{"formula": "VC", "case": "(001) film, about 8 Å thick, with Ti for the outermost V", "xc": "GGA-PBEsol", "computed energy gap [eV]": 0.00}
{"formula": "Sc2InGaN4", "sg": "P4/mmm", "case": "(110) surface, 4.5 Å film", "xc": "DFT-LDA", "computed energy gap [eV]": 0.18}
{"formula": "Al₄P₃As", "sg": "R3m, rhombohedral", "case": "(112̄0) slab, 9.8-Å-thick slab", "xc": "HSE", "computed energy gap [eV]": 1.61}
{"formula": "Hg2ZnTeS2", "sg": "Imm2", "xc": "HSE", "computed energy gap [eV]": 0.73}